{"compound": "low-density a-InGaZnO4 model with ρ = 5.24 g·cm⁻³", "system": "In atom (neighbours O at 2.10, 2.12, 2.14, 2.20 and 2.23 Å; nearest metal Zn at 3.01 Å; 3.61 Å from the defect) at an O vacancy holding one H (charge 0; as H on metal; the missing O was bonded to 1 In, 1 Ga and 1 Zn; nearest metals Ga at 1.7 Å, Zn at 1.9 Å, Zn at 2.9 Å, In at 3.1 Å and In at 3.6 Å)", "method": "LAK on r²SCAN geometries", "remark": "a learned potential made the glass; it may ionize in a larger cell", "s-orbital spin population in the atom's PAW sphere [electrons]": 0.007, "p-orbital spin population in the atom's PAW sphere [electrons]": 0.001, "spin-up minus spin-down d occupation in the atom's PAW sphere [electrons]": 0.000}
{"compound": "non-crystalline Ga-Zn oxide of metal composition Ga:Zn = 1:1", "system": "Zn atom (neighbours O at 1.90, 1.91, 2.05 and 2.07 Å; nearest metal Ga at 2.81 Å; 2.26 Å from the defect) at an O vacancy (charge +1; the missing O was bonded to 1 Ga and 2 Zn; nearest metals Ga at 1.6 Å, Zn at 1.8 Å, Zn at 2.3 Å, Ga at 3.1 Å and Ga at 3.5 Å)", "method": "HSE06 on r²SCAN geometries", "remark": "a learned potential made the glass; this form is never the stable one in HSE06", "s-orbital spin population in the atom's PAW sphere [electrons]": -0.002, "p-orbital spin population in the atom's PAW sphere [electrons]": -0.001, "spin-up minus spin-down d occupation in the atom's PAW sphere [electrons]": 0.006}